Computed values

[r²SCAN+rVV10] tetragonal (P42/nmc) ZrO2 with Ge on 6.25% of the cation sites, stress-free, one quasi-random Zr30Ge2O64 cell: effective CN of Ge = 4.0, average first-shell bond length of Ge = 1.799 Å, effective CN of Zr = 6.6, average first-shell bond length of Zr = 2.146 Å, effective CN of O = 3.0, average first-shell bond length of O = 2.104 Å
[r²SCAN+rVV10] non-polar orthorhombic (Pbcn) Hf0.5Zr0.5O2 with Ge on 18.8% of the cation sites, stress-free, one quasi-random Hf13Zr13Ge6O64 cell: effective CN of Ge = 5.4, average first-shell bond length of Ge = 1.900 Å, effective CN of Hf = 5.8, average first-shell bond length of Hf = 2.080 Å, effective CN of Zr = 6.1, average first-shell bond length of Zr = 2.117 Å
[r²SCAN+rVV10] monoclinic (P21/c) HfO2 with Ge on 25% of the cation sites, stress-free, one quasi-random Hf24Ge8O64 cell (remark: the monoclinic phase is strongly distorted): effective CN of Ge = 5.5, average first-shell bond length of Ge = 1.908 Å, effective CN of Hf = 6.1, average first-shell bond length of Hf = 2.094 Å, effective CN of O = 2.9, average first-shell bond length of O = 2.035 Å
[r²SCAN+rVV10] Hf0.5Zr0.5O2 in the tetragonal P42/nmc phase with 3.12% germanium substitution on the cation sublattice, zero stress, one Zr16Hf15GeO64 special quasirandom structure (SQS): effective CN of Ge = 4.0, average first-shell bond length of Ge = 1.793 Å, effective CN of Hf = 6.5, average first-shell bond length of Hf = 2.135 Å, effective CN of Zr = 6.7, average first-shell bond length of Zr = 2.152 Å
[r²SCAN+rVV10] orthorhombic Pca2_1 Hf0.5Zr0.5O2 with Gd and Ge on 6.25% and 3.12% of the cation sites and compensating V_O on 1.56% of the O sites, zero stress, one Zr15Hf14Gd2GeO63 special quasirandom structure (SQS): effective CN of Ge = 4.0, average first-shell bond length of Ge = 1.809 Å, effective CN of O = 3.2, average first-shell bond length of O = 2.121 Å
[r²SCAN+rVV10] Ge-doped antipolar orthorhombic Pbca Hf0.5Zr0.5O2 with 6.25% of the cation sites occupied by Ge, εxx = εyy = -1% referred to the polar phase's (001) plane, this phase's own lowest-energy orientation, one SQS realization, Hf15Zr15Ge2O64: effective CN of Ge = 5.8, average first-shell bond length of Ge = 1.946 Å, effective CN of Hf = 6.8, average first-shell bond length of Hf = 2.130 Å, effective CN of Zr = 6.8, average first-shell bond length of Zr = 2.143 Å
[r²SCAN+rVV10] polar orthorhombic ZrO2 with both Ge substitution (6.25% of cation sites) and uncompensated O-site vacancies (1.56% of O sites), zero stress, one Zr30Ge2O63 special quasirandom structure (SQS): effective CN of Ge = 4.1, average first-shell bond length of Ge = 1.948 Å, effective CN of Zr = 6.5, average first-shell bond length of Zr = 2.137 Å, effective CN of O = 3.2, average first-shell bond length of O = 2.123 Å
[r²SCAN+rVV10] P21/c ZrO2 with 18.8% of the cations replaced by Ge, zero stress, one Zr26Ge6O64 special quasirandom structure (SQS) (remark: the monoclinic phase is strongly distorted): effective CN of Ge = 5.0, average first-shell bond length of Ge = 1.878 Å, effective CN of Zr = 6.2, average first-shell bond length of Zr = 2.115 Å, effective CN of O = 2.8, average first-shell bond length of O = 2.054 Å
[r²SCAN+rVV10] ZrO2:Ge (Pca2₁, Ge on 6.25% of cation sites), (001) film, 0% biaxial strain, one Zr30Ge2O64 SQS: effective CN of Ge = 5.5, average first-shell bond length of Ge = 1.917 Å, effective CN of Zr = 6.5, average first-shell bond length of Zr = 2.135 Å, effective CN of O = 3.2, average first-shell bond length of O = 2.115 Å
[r²SCAN+rVV10] rutile-phase TiO2 with 1 substitutional Ge on the Ti sublattice per 8-formula-unit supercell, C2/m phase, (001) film, biaxial strain of -2% (remark: not checked against measurements): effective coordination number (ECN) of germanium = 6, greatest distance of any Ge atom from its ideal site = 0.00 Å, greatest distance of any O atom from its ideal site = 0.06 Å
[r²SCAN+rVV10] Ge-doped orthorhombic Pbcn Hf0.5Zr0.5O2 with 37.5% of cation sites doped, zero stress, one Ge12Hf10Zr10O64 special quasirandom structure (SQS): effective CN of Ge = 5.4, average first-shell bond length of Ge = 1.896 Å, effective CN of Hf = 5.9, average first-shell bond length of Hf = 2.082 Å, effective CN of Zr = 6.0, average first-shell bond length of Zr = 2.109 Å
[r²SCAN+rVV10] monoclinic (P21/c) ZrO2 with Ge on 12.5% of the cation sites, with the dopants filling adjacent cation planes in turn, normal to the polar phase's b axis, stress-free, Zr28Ge4O64 cell (remark: the monoclinic phase is strongly distorted): effective CN of Ge = 4.8, average first-shell bond length of Ge = 1.860 Å, effective CN of Zr = 6.5, average first-shell bond length of Zr = 2.131 Å, effective CN of O = 3.1, average first-shell bond length of O = 2.085 Å
[r²SCAN+rVV10] periodic stack of TiO2 and GeO2 (110) layers sharing one rutile lattice, 2 and 2 cation planes in turn, stress-free, space group Pmma (remark: not checked against measurements): effective coordination number (ECN) of germanium = 6, greatest distance of any Ge atom from its ideal site = 0.05 Å, greatest distance of any O atom from its ideal site = 0.08 Å